{"formula": "antiferrodistortive strontium titanate", "case": "Pd substitutional on Ti, charge -2, spin 1, about Ci symmetry, nucleus: Ti with 6 O at 1.80 to 2.02 Å, 3.89 Å from the atom with the most spin, mean of 2 alike", "xc": "HSE06", "remark": "hardly checked against measurements for such a metal; some of the distortion may be the host's own; the orbital term is left out, and may be large", "axial ⁴⁷Ti hyperfine coupling b (A∥ = a + 2b) [MHz]": -0.61}